Task: estimate the r²SCAN+rVV10 result for a single Cu adatom at an A step (with a square microfacet), with Sb in every second site of its edge, of Cu(111) (remark: this method missed its lab check on metal adatoms; the adatom is metastable, as it's lower once it enters or rearranges the surface; the added element's arrangement is assumed).
Answer: atomic adsorption energy at the ascending step edge, relative to the free atom (negative if bound) -3.663 eV

Q: What does r²SCAN+rVV10 give for a single Ir adatom at a B-type step on Ir(111) with Sb in every other edge site (remark: this method missed its lab check on metal adatoms; the adatom is metastable, as it's lower once it enters or rearranges the surface; the added element's arrangement is assumed)?
A: The atomic adsorption energy at the ascending step edge, relative to the free atom (negative if bound) is -6.234 eV.

Q: What does r²SCAN+rVV10 give for one Mo adatom at the triangular-microfaceted B step of the Rh(111) surface (remark: this method missed its lab check on metal adatoms; the adatom is metastable, as it's lower once it enters or rearranges the surface; the slab's magnetism may be an artefact)?
A: The atomic adsorption energy at the ascending step edge, relative to the free atom (negative if bound) is -5.522 eV.

Q: What does RPBE give for a homoepitaxial Ru adatom at the A step of Ru(0001) (square microfacet, Mg in every third edge site) (remark: the same calculation in r2SCAN+rVV10 missed its lab check on metal adatoms; the adatom is metastable, as it's lower once it enters or rearranges the surface; the added element's arrangement is assumed)?
A: The atomic adsorption energy at the ascending step edge, relative to the free atom (negative if bound) is -5.753 eV.

Task: estimate the RPBE result for a single Cu adatom at a close-packed step of W(110) (remark: the same calculation in r2SCAN+rVV10 missed its lab check on metal adatoms).
Answer: atomic adsorption energy at the ascending step edge, relative to the free atom (negative if bound) -3.439 eV

Q: What does r²SCAN+rVV10 give for a single Cu adatom at a close-packed step of Mo(110) (remark: this method missed its lab check on metal adatoms; the slab's magnetism may be an artefact)?
A: The atomic adsorption energy at the ascending step edge, relative to the free atom (negative if bound) is -4.301 eV.